Relaxed structures from a DFT study of interstitial Fe inside the layer in free-standing monolayer 1T-PtSe2

They can include metastable forms and reference structures, such as a clean host or a free molecule. Learned potentials proposed many of the starting structures, and made any amorphous part.

A slab (FePt25Se50, charge +1, net moment 3 μB), relaxed in HSE06:
76
Lattice="18.4601 0 0 -9.23 15.9869 0 0 0 19" pbc="T T F"
Se 2.081 1.202 8.043
Se 16.366 1.208 8.047
Se 9.229 13.57 8.047
Pt 9.223 15.983 7.952
Se 7.377 4.259 8.24
Se 11.076 4.259 8.244
Se 9.227 7.463 8.244
Se 5.524 1.05 8.259
Se 9.227 1.051 8.26
Se 12.927 1.051 8.264
Se -0.006 4.259 8.279
Se 3.672 4.259 8.259
Se 14.779 4.26 8.266
Se -1.841 7.463 8.293
Se 1.831 7.464 8.29
Se 5.524 7.465 8.26
Se 12.929 7.464 8.264
Se -3.687 10.661 8.293
Se -0.004 10.655 8.303
Se 3.679 10.662 8.29
Se 7.374 10.67 8.264
Se 11.079 10.669 8.265
Se -1.851 13.841 8.29
Se 1.843 13.843 8.29
Se -5.545 13.852 8.278
Se 5.537 13.855 8.278
Pt 5.534 3.195 9.549
Pt 9.226 3.195 9.547
Pt 7.38 6.392 9.547
Pt 3.688 0.003 9.571
Pt 14.765 0.004 9.574
Pt 1.847 3.193 9.571
Pt 12.918 3.196 9.555
Pt 16.604 3.193 9.576
Pt -0.004 6.388 9.596
Pt 3.686 6.392 9.572
Pt 11.072 6.392 9.55
Pt 14.765 6.392 9.578
Pt -1.85 9.59 9.602
Pt 1.842 9.59 9.6
Pt 5.534 9.591 9.575
Pt 9.226 9.589 9.554
Pt 12.918 9.591 9.578
Pt -3.7 12.789 9.596
Pt -0.004 12.787 9.6
Pt 3.692 12.79 9.594
Pt 7.386 12.785 9.574
Pt 11.067 12.783 9.576
Pt -1.852 15.984 9.572
Pt 1.843 15.984 9.575
Fe 18.459 -0.001 10.396
Se 9.225 5.326 10.846
Se 3.698 2.135 10.873
Se 7.38 2.14 10.855
Se 11.07 2.141 10.858
Se 14.754 2.134 10.879
Se -1.857 5.315 10.889
Se 1.851 5.313 10.885
Se 5.543 5.321 10.855
Se 12.907 5.322 10.861
Se -3.706 8.519 10.89
Se -0.003 8.517 10.904
Se 3.698 8.517 10.885
Se 7.389 8.517 10.858
Se 11.062 8.518 10.86
Se -5.556 11.721 10.888
Se -1.856 11.726 10.904
Se 1.85 11.726 10.902
Se 5.549 11.722 10.886
Se 9.225 11.71 10.878
Se -3.703 14.933 10.884
Se -0.005 14.931 10.886
Se 3.696 14.932 10.886
Se -0.003 2.325 11.048
Se -7.218 14.821 11.048
Se 7.213 14.822 11.048

A slab (FePt25Se50, net moment 6 μB), relaxed in HSE06:
76
Lattice="18.4601 0 0 -9.23 15.9869 0 0 0 19" pbc="T T F"
Se 16.341 1.343 8.009
Se 9.334 13.48 8.008
Pt 9.015 15.863 7.971
Se 1.934 1.116 8.13
Se 5.499 1.041 8.248
Se 9.219 1.062 8.231
Se 12.924 1.079 8.233
Se 3.651 4.242 8.248
Se 7.363 4.251 8.231
Se 11.066 4.271 8.239
Se 9.231 7.448 8.239
Se 5.529 7.453 8.231
Se 3.698 10.661 8.236
Se 7.396 10.654 8.232
Se 1.852 13.859 8.236
Se 5.573 13.876 8.224
Se -0.022 4.283 8.285
Se 14.765 4.311 8.279
Se -1.848 7.471 8.307
Se 1.833 7.462 8.266
Se 12.929 7.465 8.285
Se 11.116 10.631 8.279
Se -3.684 10.65 8.307
Se 0 10.658 8.273
Se -5.532 13.826 8.285
Se -1.851 13.843 8.266
Pt 11.078 0.007 9.533
Pt 14.773 0.033 9.52
Pt 5.515 3.184 9.537
Pt 9.216 3.194 9.534
Pt 12.91 3.21 9.545
Pt 3.684 6.386 9.546
Pt 7.374 6.384 9.534
Pt 5.545 9.59 9.532
Pt 9.235 9.576 9.545
Pt 3.713 12.802 9.527
Pt 7.415 12.777 9.52
Pt -1.857 15.984 9.546
Pt 1.817 3.185 9.563
Pt -1.877 3.251 9.586
Pt -3.695 6.414 9.609
Pt 0.001 6.406 9.597
Pt 11.069 6.391 9.56
Pt -5.523 9.58 9.609
Pt -1.832 9.6 9.604
Pt 1.858 9.6 9.559
Pt -7.354 12.736 9.586
Pt -3.681 12.785 9.597
Pt 0.013 12.796 9.559
Pt -5.563 15.968 9.563
Fe 0.002 0.001 10.349
Se 3.671 2.119 10.848
Se 7.369 2.133 10.836
Se 11.065 2.135 10.836
Se 5.531 5.316 10.836
Se 9.213 5.319 10.844
Se 3.707 8.525 10.846
Se 7.381 8.515 10.835
Se 1.877 11.741 10.847
Se 5.555 11.731 10.827
Se 0.006 14.935 10.846
Se 3.707 14.932 10.828
Se 14.744 2.142 10.854
Se 1.855 5.324 10.872
Se 12.903 5.325 10.876
Se -1.844 5.363 10.927
Se -3.673 8.537 10.926
Se 0.028 8.543 10.892
Se 11.063 8.512 10.876
Se -5.507 11.708 10.927
Se -1.818 11.739 10.892
Se 9.227 11.698 10.854
Se -3.692 14.931 10.872
Se -0.033 2.329 11.028
Se -7.23 14.794 11.029
Se 7.217 14.825 10.986

A slab (FePt25Se50, net moment 4 μB), relaxed in HSE06:
76
Lattice="18.4601 0 0 -9.23 15.9869 0 0 0 19" pbc="T T F"
Se 2.011 1.161 8.02
Se 16.457 1.198 7.972
Se 9.266 13.653 7.972
Se 12.923 1.056 8.134
Se 11.048 4.248 8.114
Se 14.736 4.281 8.078
Se 9.203 7.444 8.114
Se -1.833 7.476 8.131
Se 12.904 7.45 8.081
Se 11.076 10.622 8.079
Se -3.672 10.661 8.131
Se 7.376 10.664 8.134
Se 5.522 1.054 8.18
Se 9.224 1.052 8.16
Se 7.353 4.245 8.16
Se 0.003 4.29 8.151
Se 3.674 4.255 8.18
Se 1.849 7.472 8.171
Se 5.523 7.462 8.161
Se 0.018 10.668 8.163
Se 3.7 10.672 8.171
Se -5.514 13.845 8.151
Se -1.834 13.852 8.171
Se 1.863 13.855 8.171
Se 5.562 13.869 8.158
Fe 9.219 15.981 8.647
Pt 14.795 0.02 9.442
Pt 9.217 3.191 9.447
Pt 12.912 3.203 9.409
Pt -1.878 3.253 9.419
Pt 7.372 6.387 9.447
Pt 11.062 6.387 9.402
Pt 14.753 6.408 9.398
Pt -1.838 9.597 9.447
Pt 9.229 9.58 9.409
Pt 12.926 9.572 9.398
Pt -7.352 12.734 9.42
Pt 7.415 12.803 9.443
Pt 11.089 0.003 9.46
Pt 1.814 3.208 9.486
Pt 5.517 3.185 9.48
Pt -0.005 6.412 9.461
Pt 3.686 6.397 9.475
Pt 1.857 9.603 9.472
Pt 5.547 9.602 9.461
Pt -3.68 12.777 9.461
Pt 0.015 12.793 9.472
Pt 3.717 12.804 9.47
Pt -5.545 15.954 9.486
Pt -1.847 15.98 9.474
Se 11.082 2.145 10.74
Se 14.762 2.162 10.721
Se 9.23 5.329 10.733
Se 12.914 5.337 10.699
Se -1.885 5.356 10.727
Se -3.698 8.523 10.723
Se 7.398 8.525 10.741
Se 11.079 8.516 10.699
Se -5.534 11.676 10.727
Se 9.254 11.703 10.721
Se 3.656 2.111 10.782
Se 7.379 2.129 10.771
Se 1.833 5.332 10.774
Se 5.533 5.326 10.771
Se -0.001 8.539 10.767
Se 3.701 8.535 10.776
Se -1.835 11.717 10.767
Se 1.868 11.737 10.775
Se 5.582 11.747 10.759
Se -3.695 14.908 10.774
Se 0.012 14.925 10.775
Se 3.734 14.947 10.758
Se 7.291 14.868 10.883
Pt 0.21 0.12 11.028
Se -0.108 2.501 10.992
Se -7.117 14.642 10.993

A slab (FePt25Se50, net moment 4 μB), relaxed in HSE06:
76
Lattice="18.4601 0 0 -9.23 15.9869 0 0 0 19" pbc="T T F"
Se 16.349 1.348 8.01
Se 9.342 13.484 8.009
Pt 9.014 15.862 7.971
Se 1.933 1.116 8.118
Se 5.496 1.039 8.242
Se 9.218 1.062 8.227
Se 12.926 1.08 8.229
Se 3.648 4.24 8.242
Se 7.362 4.25 8.227
Se 11.065 4.27 8.236
Se 9.231 7.448 8.236
Se 5.529 7.452 8.226
Se 3.698 10.662 8.231
Se 7.398 10.654 8.228
Se 1.852 13.859 8.231
Se 5.576 13.877 8.219
Se -0.024 4.285 8.281
Se 14.764 4.313 8.277
Se -1.849 7.472 8.305
Se 1.832 7.463 8.262
Se 12.928 7.464 8.282
Se -3.683 10.65 8.305
Se 11.117 10.629 8.277
Se 0 10.658 8.269
Se -5.531 13.823 8.281
Se -1.851 13.842 8.262
Pt 11.078 0.007 9.528
Pt 14.776 0.035 9.516
Pt 5.512 3.182 9.531
Pt 9.215 3.194 9.53
Pt 12.91 3.211 9.542
Pt 3.683 6.385 9.54
Pt 7.373 6.383 9.53
Pt 5.545 9.59 9.528
Pt 9.236 9.575 9.542
Pt 3.714 12.802 9.522
Pt 7.418 12.779 9.515
Pt -1.859 15.984 9.54
Pt 1.814 3.183 9.557
Pt -1.878 3.255 9.583
Pt -3.696 6.415 9.607
Pt 0.001 6.407 9.594
Pt 11.068 6.39 9.557
Pt -5.522 9.579 9.607
Pt -1.831 9.601 9.602
Pt 1.859 9.601 9.555
Pt -7.35 12.733 9.583
Pt -3.68 12.784 9.594
Pt 0.014 12.797 9.555
Pt -5.566 15.966 9.557
Fe 0.009 0.007 10.351
Se 3.667 2.117 10.841
Se 7.367 2.132 10.83
Se 11.064 2.135 10.832
Se 5.53 5.314 10.83
Se 9.212 5.319 10.841
Se 3.707 8.524 10.841
Se 7.381 8.514 10.831
Se 1.879 11.743 10.842
Se 5.557 11.732 10.822
Se 0.006 14.936 10.841
Se 3.709 14.934 10.822
Se 14.744 2.143 10.852
Se 1.855 5.322 10.867
Se 12.903 5.326 10.873
Se -1.845 5.366 10.925
Se -3.673 8.537 10.924
Se 0.029 8.543 10.889
Se 11.063 8.511 10.873
Se -5.505 11.706 10.926
Se -1.817 11.74 10.89
Se 9.228 11.697 10.852
Se -3.694 14.932 10.867
Se -0.036 2.334 11.029
Se -7.228 14.79 11.028
Se 7.219 14.826 10.981

A slab (FePt25Se50, charge +2, net moment 4 μB), relaxed in HSE06:
76
Lattice="18.4601 0 0 -9.23 15.9869 0 0 0 19" pbc="T T F"
Se 9.379 13.53 7.949
Se 1.901 1.098 8.036
Se 16.407 1.36 7.95
Pt 9.059 15.889 8.001
Se 5.469 1.03 8.186
Se 9.214 1.048 8.169
Se 12.947 1.076 8.168
Se 3.626 4.222 8.186
Se 7.35 4.243 8.159
Se -0.036 4.276 8.25
Se 11.073 4.265 8.17
Se 14.781 4.292 8.233
Se 1.815 7.464 8.227
Se 5.514 7.455 8.169
Se 9.23 7.457 8.17
Se 12.94 7.47 8.23
Se 0 10.658 8.245
Se 3.688 10.668 8.185
Se 7.405 10.675 8.167
Se 11.107 10.655 8.231
Se -5.545 13.819 8.248
Se -1.858 13.827 8.226
Se 1.853 13.847 8.185
Se 5.581 13.88 8.156
Se -1.839 7.474 8.276
Se -3.676 10.657 8.274
Pt 11.083 0.008 9.468
Pt 14.802 0.038 9.465
Pt 1.799 3.165 9.523
Pt 5.505 3.178 9.474
Pt 9.213 3.192 9.46
Pt 12.912 3.205 9.489
Pt 3.679 6.38 9.488
Pt 7.371 6.382 9.46
Pt 11.068 6.39 9.49
Pt 1.862 9.602 9.523
Pt 5.548 9.594 9.468
Pt 9.232 9.58 9.487
Pt 0.017 12.799 9.523
Pt 3.726 12.809 9.471
Pt 7.434 12.8 9.464
Pt -5.589 15.963 9.522
Pt -1.865 15.983 9.488
Pt 16.589 3.237 9.576
Pt -3.693 6.409 9.562
Pt -0.001 6.402 9.573
Pt -5.526 9.584 9.56
Pt -1.83 9.601 9.577
Pt 11.097 12.748 9.574
Pt -3.686 12.785 9.571
Fe 18.455 0 10.459
Se 3.666 2.117 10.809
Se 7.366 2.139 10.768
Se 11.061 2.139 10.769
Se 14.735 2.136 10.83
Se 1.867 5.298 10.82
Se 5.535 5.309 10.768
Se 9.211 5.318 10.766
Se 12.895 5.321 10.818
Se 3.725 8.518 10.787
Se 7.384 8.51 10.768
Se 11.056 8.508 10.816
Se 5.59 11.739 10.755
Se 9.218 11.693 10.828
Se 1.897 11.753 10.807
Se -3.709 14.954 10.819
Se 0.009 14.954 10.787
Se 3.732 14.959 10.755
Se -1.854 5.353 10.897
Se -3.684 8.532 10.882
Se 0.036 8.54 10.865
Se -5.522 11.706 10.894
Se -1.817 11.748 10.865
Se -7.211 14.791 11.049
Se 7.204 14.817 10.987
Se -0.025 2.349 11.051

A slab (FePt25Se50, charge -1, net moment 5 μB), relaxed in r2SCAN+rVV10:
76
Lattice="18.4222 0 0 -9.2111 15.9541 0 0 0 19" pbc="T T F"
Se 2.001 1.16 7.995
Se 16.419 1.158 8.003
Se 9.209 13.642 7.996
Se 5.547 1.085 8.104
Se 9.211 1.078 8.119
Se 12.875 1.086 8.11
Se -0.002 4.265 8.138
Se 3.712 4.266 8.104
Se 7.373 4.258 8.129
Se 11.053 4.258 8.134
Se 14.712 4.265 8.112
Se -1.842 7.449 8.138
Se 1.84 7.449 8.134
Se 5.536 7.441 8.117
Se 9.213 7.444 8.131
Se 12.887 7.441 8.123
Se -3.682 10.637 8.135
Se -0.001 10.638 8.134
Se 3.681 10.637 8.132
Se 7.375 10.609 8.104
Se 11.048 10.61 8.106
Se -5.52 13.824 8.132
Se -1.841 13.827 8.132
Se 1.839 13.828 8.133
Se 5.518 13.825 8.134
Fe 0 0 8.655
Pt 7.371 0.004 9.446
Pt 11.049 0.004 9.448
Pt 5.528 3.194 9.446
Pt 3.688 6.385 9.446
Pt -5.527 9.571 9.449
Pt 5.526 9.57 9.445
Pt 9.211 9.573 9.448
Pt -1.838 3.206 9.459
Pt 1.84 3.207 9.454
Pt 9.211 3.195 9.455
Pt 12.895 3.193 9.454
Pt -3.687 6.386 9.452
Pt 0 6.386 9.464
Pt 7.371 6.383 9.453
Pt 11.052 6.383 9.457
Pt -1.842 9.575 9.461
Pt 1.841 9.574 9.459
Pt -7.357 12.761 9.452
Pt -3.684 12.765 9.46
Pt -0.001 12.765 9.459
Pt 3.681 12.764 9.46
Pt 7.354 12.76 9.453
Pt -5.517 15.948 9.45
Pt 5.515 15.945 9.457
Se 3.675 2.123 10.761
Se 7.365 2.125 10.774
Se 11.055 2.124 10.778
Se 14.75 2.121 10.769
Se -1.85 5.32 10.778
Se 1.853 5.319 10.773
Se 5.522 5.32 10.774
Se 9.21 5.32 10.784
Se 12.901 5.32 10.781
Se -3.683 8.514 10.787
Se 0 8.515 10.789
Se 3.683 8.512 10.782
Se 7.366 8.516 10.774
Se 11.055 8.517 10.777
Se -5.533 11.696 10.772
Se -1.841 11.702 10.788
Se 1.839 11.7 10.787
Se 5.53 11.693 10.771
Se 9.21 11.715 10.762
Se -3.683 14.902 10.77
Se -0.002 14.89 10.783
Se 3.678 14.899 10.773
Pt 18.415 0.002 11.005
Se 0.003 2.416 10.988
Se 7.117 14.745 10.986
Se -7.123 14.751 10.979

A slab (FePt25Se50, charge -1, net moment 5 μB), relaxed in r2SCAN+rVV10:
76
Lattice="18.4222 0 0 -9.2111 15.9541 0 0 0 19" pbc="T T F"
Se 16.409 1.203 7.96
Se 9.247 13.614 7.967
Se 12.888 1.058 8.131
Se 1.989 1.15 8.077
Se 11.021 4.241 8.123
Se 14.702 4.274 8.073
Se 9.183 7.426 8.124
Se 12.871 7.432 8.077
Se -1.833 7.454 8.114
Se -3.673 10.641 8.115
Se 0.018 10.648 8.141
Se 7.361 10.634 8.133
Se 11.051 10.597 8.075
Se 5.511 1.06 8.201
Se 9.201 1.061 8.162
Se 3.673 4.246 8.201
Se 7.337 4.237 8.178
Se 0.016 4.271 8.156
Se 5.52 7.44 8.163
Se 1.855 7.452 8.164
Se 3.7 10.648 8.158
Se -5.507 13.833 8.158
Se -1.832 13.836 8.164
Se 1.859 13.835 8.158
Se 5.556 13.843 8.154
Fe 9.177 15.939 8.6
Pt -1.867 3.242 9.434
Pt 12.888 3.195 9.431
Pt 11.04 6.375 9.431
Pt 14.724 6.395 9.412
Pt -1.834 9.578 9.448
Pt 9.211 9.565 9.433
Pt 12.899 9.554 9.413
Pt -7.338 12.717 9.438
Pt 11.065 0.004 9.479
Pt 14.77 0.021 9.458
Pt 1.814 3.199 9.527
Pt 5.506 3.18 9.525
Pt 9.199 3.186 9.483
Pt -0.003 6.4 9.472
Pt 3.68 6.387 9.502
Pt 7.358 6.375 9.483
Pt 1.853 9.586 9.478
Pt 5.535 9.582 9.48
Pt -3.671 12.753 9.473
Pt 0.016 12.768 9.478
Pt 3.709 12.779 9.477
Pt 7.402 12.782 9.461
Pt -5.536 15.926 9.528
Pt -1.842 15.949 9.502
Se 12.895 5.327 10.744
Se 11.061 8.504 10.745
Se 3.645 2.106 10.848
Se 7.368 2.119 10.831
Se 11.065 2.136 10.788
Se 14.74 2.155 10.753
Se 5.518 5.323 10.831
Se 9.215 5.321 10.793
Se -1.878 5.353 10.764
Se 1.824 5.355 10.833
Se -3.683 8.51 10.756
Se -0.002 8.527 10.792
Se 3.687 8.528 10.818
Se 7.381 8.516 10.789
Se -5.513 11.651 10.766
Se -1.828 11.69 10.792
Se 1.862 11.713 10.801
Se 5.548 11.717 10.805
Se 9.235 11.689 10.756
Se -3.664 14.858 10.833
Se 0.017 14.884 10.817
Se 3.711 14.904 10.803
Se 7.299 14.852 10.901
Pt 0.213 0.12 11.04
Se -0.107 2.48 11.029
Se -7.115 14.619 11.035

A slab (FePt25Se50, charge -1, net moment 5 μB), relaxed in r2SCAN+rVV10:
76
Lattice="18.4222 0 0 -9.2111 15.9541 0 0 0 19" pbc="T T F"
Pt 8.797 15.713 7.878
Se 16.258 1.348 7.961
Se 9.298 13.403 7.962
Se 12.863 1.081 8.246
Se 7.369 10.597 8.247
Se 5.581 13.856 8.204
Se 9.188 1.065 8.293
Se 7.332 4.232 8.318
Se 0.01 4.279 8.337
Se 11.024 4.26 8.282
Se 14.723 4.31 8.285
Se 1.841 7.44 8.321
Se 5.518 7.422 8.294
Se 9.203 7.414 8.282
Se 12.893 7.442 8.304
Se -1.838 7.452 8.331
Se -3.674 10.633 8.331
Se 0.008 10.639 8.3
Se 3.698 10.63 8.263
Se 11.096 10.593 8.286
Se -5.499 13.82 8.337
Se -1.846 13.826 8.321
Se 1.846 13.839 8.263
Se 1.798 1.036 8.374
Se 5.476 1.042 8.355
Se 3.642 4.219 8.355
Pt 14.753 0.041 9.512
Pt 7.414 12.753 9.513
Pt 11.059 0.004 9.596
Pt -1.872 3.242 9.597
Pt 9.196 3.185 9.624
Pt 12.883 3.202 9.586
Pt -3.688 6.401 9.649
Pt 3.678 6.378 9.645
Pt 7.357 6.369 9.624
Pt 11.045 6.375 9.62
Pt -5.509 9.556 9.649
Pt -1.824 9.581 9.648
Pt 1.861 9.586 9.616
Pt 5.535 9.573 9.596
Pt 9.216 9.553 9.586
Pt -7.338 12.708 9.598
Pt 0.023 12.769 9.616
Pt 3.716 12.78 9.555
Pt -1.848 15.948 9.645
Pt 1.808 3.197 9.701
Pt 5.499 3.173 9.666
Pt 0.003 6.396 9.664
Pt -3.669 12.756 9.664
Pt -5.537 15.919 9.701
Fe 0.228 0.129 10.205
Se 11.059 2.126 10.922
Se 14.723 2.126 10.884
Se 9.204 5.312 10.949
Se 12.886 5.313 10.944
Se 3.698 8.53 10.945
Se 7.372 8.511 10.922
Se 11.047 8.5 10.944
Se 1.884 11.722 10.92
Se 5.555 11.735 10.88
Se 9.205 11.685 10.885
Se 0.027 14.889 10.945
Se 3.731 14.895 10.879
Se 7.339 14.872 10.888
Se 3.654 2.108 11.003
Se 7.366 2.119 10.968
Se 5.52 5.317 10.968
Se -1.85 5.354 10.994
Se 1.842 5.362 11.007
Se -3.662 8.52 10.989
Se 0.025 8.543 10.971
Se -5.497 11.671 10.994
Se -1.798 11.701 10.971
Se -3.645 14.866 11.007
Se -0.084 2.339 11.121
Se -7.226 14.709 11.122

A slab (FePt25Se50, charge -1, net moment 3 μB), relaxed in r2SCAN+rVV10:
76
Lattice="18.4222 0 0 -9.2111 15.9541 0 0 0 19" pbc="T T F"
Se 16.338 1.332 7.969
Se 9.323 13.478 7.967
Pt 9.017 15.839 7.963
Se 1.922 1.109 8.085
Se 5.569 13.85 8.148
Se 5.5 1.051 8.19
Se 9.196 1.071 8.177
Se 12.88 1.096 8.163
Se 3.664 4.238 8.189
Se 7.351 4.243 8.193
Se -0.022 4.266 8.239
Se 11.042 4.264 8.202
Se 14.729 4.301 8.231
Se 1.832 7.439 8.206
Se 5.526 7.427 8.177
Se 9.215 7.428 8.202
Se 12.896 7.444 8.237
Se -1.847 7.451 8.25
Se -3.681 10.627 8.25
Se -0.001 10.634 8.202
Se 3.695 10.632 8.164
Se 7.389 10.602 8.162
Se 11.091 10.603 8.231
Se -5.528 13.801 8.241
Se -1.852 13.819 8.206
Se 1.845 13.836 8.164
Pt 11.055 0.006 9.492
Pt 14.751 0.028 9.47
Pt 1.811 3.173 9.533
Pt 5.503 3.176 9.517
Pt 9.197 3.187 9.516
Pt 12.886 3.202 9.523
Pt 3.678 6.373 9.515
Pt 7.36 6.369 9.516
Pt 11.047 6.377 9.546
Pt 1.856 9.58 9.512
Pt 5.534 9.569 9.493
Pt 9.217 9.556 9.523
Pt 0.014 12.769 9.512
Pt 3.707 12.775 9.471
Pt 7.401 12.758 9.469
Pt -5.558 15.935 9.536
Pt -1.853 15.951 9.515
Pt -1.871 3.239 9.559
Pt -3.686 6.401 9.581
Pt 0.002 6.39 9.562
Pt -5.51 9.559 9.581
Pt -1.827 9.58 9.563
Pt -7.341 12.712 9.56
Pt -3.675 12.759 9.563
Fe 0.042 0.019 10.409
Se 3.657 2.112 10.84
Se 7.354 2.119 10.836
Se 11.045 2.119 10.83
Se 14.72 2.121 10.839
Se 5.514 5.307 10.836
Se 3.694 8.516 10.833
Se 7.359 8.503 10.83
Se 1.876 11.718 10.817
Se 5.541 11.711 10.795
Se 9.197 11.684 10.839
Se 0.011 14.894 10.832
Se 3.702 14.895 10.795
Se 1.853 5.321 10.862
Se 9.195 5.307 10.853
Se 12.886 5.314 10.88
Se -1.838 5.36 10.92
Se -3.658 8.523 10.916
Se 0.031 8.529 10.871
Se 11.046 8.5 10.88
Se -5.487 11.68 10.921
Se -1.808 11.714 10.871
Se 7.222 14.804 10.92
Se -3.676 14.896 10.863
Se -0.035 2.344 11.032
Se -7.194 14.747 11.037

A slab (FePt25Se50, charge -1, net moment 5 μB), relaxed in HSE06:
76
Lattice="18.4601 0 0 -9.23 15.9869 0 0 0 19" pbc="T T F"
Se 2.014 1.163 7.978
Se 16.449 1.161 7.98
Se 9.229 13.662 7.978
Se 5.561 1.085 8.096
Se 9.23 1.077 8.112
Se 12.9 1.084 8.096
Se 0 4.275 8.123
Se 3.72 4.274 8.096
Se 7.389 4.266 8.124
Se 11.072 4.266 8.124
Se 14.74 4.273 8.096
Se -1.845 7.463 8.122
Se 1.846 7.463 8.123
Se 5.548 7.455 8.112
Se 9.23 7.455 8.124
Se 12.912 7.455 8.111
Se 7.389 10.629 8.096
Se 11.071 10.628 8.095
Se -3.689 10.657 8.122
Se 0 10.658 8.122
Se 3.69 10.658 8.123
Se -5.528 13.85 8.122
Se 5.528 13.85 8.124
Se -1.844 13.854 8.122
Se 1.845 13.854 8.123
Fe 0.003 -0.001 8.681
Pt 7.388 0.002 9.416
Pt 11.073 0.002 9.417
Pt -1.846 3.216 9.417
Pt 1.846 3.216 9.417
Pt 5.54 3.198 9.418
Pt 9.23 3.199 9.426
Pt 12.921 3.198 9.418
Pt -3.695 6.397 9.415
Pt 0 6.398 9.428
Pt 3.695 6.397 9.417
Pt 7.385 6.394 9.426
Pt 11.075 6.394 9.426
Pt -5.538 9.588 9.415
Pt -1.845 9.593 9.426
Pt 1.846 9.593 9.427
Pt 5.538 9.589 9.417
Pt 9.23 9.59 9.417
Pt -7.368 12.78 9.415
Pt -3.689 12.788 9.428
Pt 0 12.789 9.426
Pt 3.69 12.788 9.429
Pt 7.369 12.781 9.418
Pt -5.522 15.978 9.416
Pt 5.523 15.978 9.418
Se 3.681 2.125 10.707
Se 7.381 2.126 10.724
Se 11.079 2.126 10.724
Se 14.779 2.126 10.707
Se -1.854 5.328 10.718
Se 1.854 5.328 10.719
Se 5.532 5.329 10.724
Se 9.23 5.329 10.733
Se 12.928 5.329 10.723
Se -3.689 8.528 10.729
Se 0 8.53 10.733
Se 3.689 8.528 10.73
Se 7.381 8.531 10.724
Se 11.08 8.531 10.723
Se -5.543 11.718 10.717
Se -1.843 11.722 10.732
Se 1.843 11.722 10.733
Se 5.543 11.718 10.719
Se 9.231 11.736 10.707
Se -3.69 14.928 10.718
Se 0 14.918 10.73
Se 3.69 14.929 10.719
Se 0 2.428 10.925
Se -7.13 14.774 10.921
Se 7.128 14.773 10.926
Pt -0.002 0.002 11.022

A slab (FePt25Se50, charge -1, net moment 5 μB), relaxed in HSE06:
76
Lattice="18.4601 0 0 -9.23 15.9869 0 0 0 19" pbc="T T F"
Pt 8.753 15.712 7.879
Se 16.263 1.348 8.016
Se 9.299 13.41 8.017
Se 9.21 1.07 8.345
Se 12.884 1.083 8.301
Se 11.047 4.27 8.332
Se 14.753 4.315 8.331
Se 5.532 7.441 8.345
Se 9.222 7.432 8.332
Se 12.919 7.459 8.35
Se 7.38 10.616 8.301
Se 11.113 10.619 8.331
Se 0.006 10.661 8.35
Se 3.702 10.652 8.321
Se 1.846 13.867 8.321
Se 5.576 13.877 8.273
Se 1.831 1.057 8.435
Se 5.502 1.053 8.401
Se 3.663 4.238 8.401
Se 7.354 4.246 8.368
Se 0.013 4.288 8.385
Se -1.843 7.468 8.374
Se 1.847 7.458 8.369
Se -3.684 10.657 8.374
Se -5.51 13.855 8.385
Se -1.848 13.857 8.369
Pt 11.077 0.004 9.631
Pt 14.764 0.038 9.554
Pt -1.876 3.248 9.623
Pt 12.909 3.21 9.615
Pt 11.069 6.391 9.646
Pt 1.86 9.604 9.647
Pt 5.542 9.591 9.631
Pt 9.235 9.574 9.615
Pt -7.355 12.738 9.623
Pt 0.017 12.795 9.647
Pt 3.715 12.803 9.596
Pt 7.415 12.766 9.554
Pt 1.823 3.214 9.729
Pt 5.518 3.186 9.693
Pt 9.217 3.194 9.654
Pt -3.696 6.414 9.67
Pt 0.003 6.41 9.686
Pt 3.688 6.395 9.673
Pt 7.375 6.385 9.654
Pt -5.523 9.579 9.67
Pt -1.832 9.6 9.671
Pt -3.677 12.784 9.686
Pt -5.535 15.959 9.729
Pt -1.848 15.983 9.673
Fe 0.193 0.111 10.176
Se 11.081 2.134 10.932
Se 14.753 2.136 10.893
Se 12.914 5.328 10.948
Se 7.388 8.53 10.932
Se 11.071 8.52 10.948
Se 1.878 11.742 10.932
Se 9.226 11.708 10.894
Se 5.554 11.75 10.901
Se 3.723 14.922 10.901
Se 7.32 14.884 10.915
Se 3.673 2.121 11.008
Se 7.385 2.126 10.976
Se 5.534 5.333 10.976
Se 9.226 5.326 10.956
Se -1.854 5.36 10.989
Se 1.846 5.375 11.009
Se -3.673 8.538 10.989
Se 3.699 8.545 10.956
Se 0.018 8.557 10.975
Se -5.515 11.701 10.989
Se -1.81 11.724 10.975
Se -3.652 14.898 11.009
Se 0.02 14.918 10.956
Se -0.075 2.352 11.121
Se -7.23 14.746 11.121
